Li3In2Sn [P-3m1, no. 164] was studied in r2SCAN, where its density equals 5.24 g/cm³, its cohesive energy equals 2.47 eV/atom and its states at Fermi level equals 0.294 per eV per atom.